DFT results

Q: What does r²SCAN+rVV10 give for Y-substituted polar orthorhombic ZrO2 with Y on 6.25% of cation sites and 1.56% of the O sites vacant to compensate it ((001) film, biaxial strain ε = 0%, one Zr30Y2O63 quasirandom cell, lowest-lying unconstrained +P to −P path found, 32 f.u.)?
A: The cell volume per cation at the saddle point is 34.28 Å³ and the theoretical band-gap energy (at the transition state) is 4.14 eV.